First-principles data

Compound & Symmetry & System & Method & Result \\
\hline
BaSr3Hf4O12 & P4/mmm & on the lattice of BaSr3Ti4O12 & hybrid DFT (HSE06) & computed lowest direct bandgap 5.473 eV \\
cubic dicalcium germanide & - & - & hybrid DFT (HSE06) & computed energy band gap 1.04 eV \\